Calculated properties

1. Nb8Pt (Fmmm): r²SCAN ρ 9.851 g/cm3, mean nearest-neighbour (NN) spacing 2.814 Å, lattice parameter a 4.625 Å, cell parameter along the b axis 9.865 Å, cell parameter along the c axis 13.87 Å, average distance from the Pt site to its 8 nearest neighbors 2.833 Å
2. PdCu4In (F-43m): GGA-PBEsol mean atomic volume 13.4 Å³ per atom
3. BaPt2As (I-42d): HSEsol+SOC near-Fermi-level density of states (DOS, window half-width ≈ 0.2 eV) 0.246 states/eV per atom
4. TaCu2 (I4/mmm): MACE-MPA-0 (machine-learned potential) mean atomic volume 14.1 Å³ per atom
5. CuAg5As2S8 (C2), at 0.5 GPa: GGA-PBEsol mean atomic volume 20.9 Å³ per atom
6. CdAlPS (R3m): PET-OMAD-S (machine-learned potential) (remark: without LO-TO splitting) highest-frequency Γ mode without LO–TO splitting 420 1/cm
7. KBrF6 (potassium hexafluorobromate) (R-3m): HSE06+BSE lowest direct exciton binding energy 2.736 eV, photon energy of the first optically allowed exciton resonance 2.382 eV
8. NbRh2Zn (I4/mmm): GGA-PBEsol frequency of the lowest Γ-point optical mode (negative values denote imaginary frequencies) 154.3 1/cm, reflectance (589 nm) 56.59 %, index of refraction n for 589 nm light 4.826, 589 nm extinction coefficient 3.245, index of refraction n for 193 nm light 1.019, 193 nm extinction coefficient 2.410